Computed values

At the PBEsol level, neutral Mg$_{\mathrm{Pt}}$ in MgPtAs (magnesium platinum arsenide) (#216) (48-atom host supercell, chemical potentials taken from the elemental phases) shows a formation energy E$_{f}$ of 1.17 eV.
At the vdW-DF level, intermetallic Zr$_{3}$Ir$_{2}$PdAl$_{3}$ (#189) shows a near-Fermi-level density of states (DOS, window half-width ≈ 0.4 eV) of 0.443 states/eV per atom.
At the r2SCAN level, neutral Ru$_{\mathrm{Li}}$ in LiCa$_{2}$RuO$_{6}$ (lithium calcium ruthenium oxide) (#14) (40 atoms/cell) shows an average nearest-neighbor outward relaxation at the defect site of -0.130 Å and a maximum host-atom displacement of 0.172 Å.
According to HSE06, neutral Ti$_{\mathrm{Au}}$ (site 2 of 5) in intermetallic TiAu$_{9}$ (#12) (30 atoms/cell) has a near-Fermi-level density of states (DOS, window half-width ≈ 0.4 eV) of 0.330 states/eV per atom.